Within r2SCAN, La3Zn2Ga (P4/mmm) is found to have a lowest zone-center optical phonon frequency (negative if imaginary) of 59.95 1/cm.